DFT results

According to PBEsol, from the optical spectrum, RaAu (Cmcm) (wavelength: 633, thickness: 10) has a plasma energy of the free electrons of 4.34 eV.

At the r²SCAN+rVV10, from the optical spectrum level, ThAsPo2 (Cmcm) shows a plasma energy of the free electrons of 6.12 eV.